DFT results

[PBEsol + harmonic transition-state theory on rescaled r²SCAN geometries and vibrations] AlCo (Pm-3m, No. 221), P_i diffusion, exposed to PH3 and H2 at 1 bar each, extrapolated from infinite dilution, ignoring compound formation (remark: not checked against measurements; run without spin, though r2SCAN would give the crystal moments; the small cell strains the interstitial, raising its energy; the small cell strains the saddle, raising its energy): base-10 logarithm of the permeability in atoms per meter per second at 100 °C = -52.0, base-10 logarithm of the permeability in atoms per meter per second at 400 °C = -18.6, base-10 logarithm of the permeability in atoms per meter per second at 800 °C = -3.1
[TASK] an O vacancy near the interface of nitrided SiO2 on the polar faces of 4H-SiC, 5.4 Å into the amorphous SiO2 from interface 2, the C face, (000-1), of 4H-SiC against nitrided SiO2, at a site bonded to 2 Si (remark: one site in one model; shallow levels aren't counted; the carrier is trapped on other atoms nearby; its rebonding leaves an atom further out short of a bond): equilibrium defect charge at EF − EV = 0, referenced to the 4H-SiC valence band = 1 e